DFT results

compound	symmetry	theory	remark	total magnetic moment per atom [μ_B/atom]
pyrite iridium oxide	-	r²SCAN	-	0.2
Ga2ZnON2	Cmc2_1, No. 36	HSE06	-	0.0
Fe4CsTe4	Imm2, No. 44	r²SCAN	-	0.0
boron nitride (BN)	Amm2, No. 38	HSE06	-	0.0
Nb2Ta13	P4_2/mnm, No. 136	PBEsol	-	0.0
Tl2BiSb	Fm-3m	r²SCAN	-	0.0
TiTaReOs	F-43m	HSE06	-	0.0
sodium cobalt oxide (NaCoO2)	P6_3mc, No. 186	r²SCAN+U	-	0.0
V2TiCrRbO8	P-1, No. 2	r²SCAN+U	-	0.4
1T-tantalum diselenide	P-3m1, No. 164	LDA	-	0.0
SbAs3O6	P2_1, No. 4	r²SCAN	-	0.0
tungsten dioxide (WO2)	R3m, No. 160	r²SCAN+rVV10	-	0.0
Al2Fe2Sb2O9	Pbam, No. 55	r²SCAN+U	-	0.0
NbZr2LuO8	C2, No. 5	r²SCAN	-	0.0
AlCo4Fe5	R-3m, No. 166	r²SCAN	-	2.0
NiAs-type SnIr	P6_3/mmc, No. 194	r²SCAN	-	0.0
Cs3KSnO4	P-1	r²SCAN	-	0.0
V5Mn7Fe4	P-43m	r²SCAN	-	1.4
ScNb3O6	P6322	HSE06	-	0.0
Ta3Hg2Se6	R3m, No. 160	r²SCAN+rVV10	the magnetic order is undecided	0.2
TiTe2O6	P2_1, No. 4	r²SCAN+rVV10	-	0.0
indium arsenide (InAs)	Pa-3, No. 205	r²SCAN+rVV10	-	0.0
DyBiSbAsSe6	P21/m	r²SCAN+rVV10	4f moments left out	0.0
CsCl-type InLa	Pm-3m, No. 221	r²SCAN+rVV10	-	0.0